amorphous Si3N4 slab bearing 4.3 NH2 and 4.3 NH per square nanometer of surface, etch step (*N)3Si(OH) + H2O(g) + H2O(g) → (*N)2Si(OH)2 + *NH + H2O(g) (H2O breaking the Si-N back bond, with a second H2O as the proton's relay), cleavage of the 1.75 Å bond of the Si initially coordinated by O at 1.65 Å and N at 1.74, 1.75 and 1.77 Å, cell area 1.16 nm² by rev-vdW-DF2//r2SCAN+rVV10 (remark: not checked against measurements; one patch of a glass that a learned potential made; one site of one small amorphous model; the surface is metastable, as it has a lower form) -> pre-reaction coadsorption energy of the two molecules (negative values indicate binding) -1.18 eV, ΔE_r for the most favorable site identified (isolated reactants → isolated products) -0.64 eV
SiO2 (amorphous, free surface OH: 1.4 nm⁻²), etch step (*O)2Si(OH)2 + H2O(g) + H2O(g) → (*O)Si(OH)3 + *OH + H2O(g) (H2O breaking the Si-O back bond, with a second H2O as the proton's relay; once the site has reacted with 1 H2O), Si site with initial Si-O bond lengths of 1.61, 1.62, 1.63 and 1.63 Å, cleavage of the 1.63 Å bond, 1.45 nm² surface cell by rev-vdW-DF2//r2SCAN+rVV10 (remark: not checked against measurements; one patch of a glass that a learned potential made; one site of one small amorphous model; the surface is metastable, as it has a lower form) -> pre-reaction coadsorption energy of the two molecules (negative values indicate binding) -1.17 eV, ΣE(isolated products) − ΣE(isolated reactants) -0.15 eV, ΔE_r for the most favorable site identified (isolated reactants → isolated products) -0.46 eV, energy of reaction from infinitely separated reactants to surface-bound products prior to desorption -0.60 eV